Q: What does HSE06 ΔSCF on r²SCAN+rVV10 geometries give for an F atom (in F3S; bonded to S; F-S 1.70 Å) of reacted SF4 (split into F3S (on O) and F (on Hf)) on hydroxylated monoclinic HfO2(-111), with 2.3 terminal OH and 2.3 bridging OH per nm² (coverage 0.76 per nm²) (remark: not checked against measurements; other products may be lower)?
A: The E<sub>B</sub>(F 1s) minus mean E<sub>B</sub> of the 4 F bonded to S in gaseous SF<sub>4</sub> is -4.07 eV.